Calculations on Ru4Cu (I4/m) with r2SCAN meta-GGA yield a mean atomic volume of 13 A^3/atom.

Calculations on Sc8AsPBi6 (Immm) (-0.5% biaxial strain in the (100) plane) with r2SCAN meta-GGA yield a mean atomic volume of 25 A^3/atom.